## O vacancy near the interface of SiO$_{2}$ on Si$_{0.5}$Ge$_{0.5}$(001) strained to Si, 2.0 Å into the amorphous SiO2 from interface 1, total charge +1, reaction: among the atoms of Si-H-Si, a step that breaks Si-H and forms Si-Si and O-H
HISS + transition-state theory with a kT/h prefactor results
remark: one path at one site in one model; a more direct path may be much lower; the products have a lower arrangement; not checked against measurements
log10(k$_{rev}$/s⁻¹) with zero-point energy correction at 125 °C: -8.7
log10(k$_{rev}$/s⁻¹) with zero-point energy correction at 400 °C: 0.4

## regular In–O bond near the Al$_{2}$O$_{3}$/cation-terminated In$_{0.5}$Ga$_{0.5}$As(001) interface, 0.5 Å into the amorphous Al2O3 from interface 1, the upper cation-terminated (001) face of In0.5Ga0.5As against Al2O3, total charge 0, reaction: among the atoms of In-O + HF, a step that breaks In-O and F-H and forms O-H
HSE06 + transition-state theory with a kT/h prefactor results
remark: one path at one site in one model; a more direct path may be much lower; not checked against measurements
log10(k$_{rev}$/s⁻¹) with zero-point energy correction at 125 °C: -0.5
log10(k$_{rev}$/s⁻¹) with zero-point energy correction at 400 °C: 5.2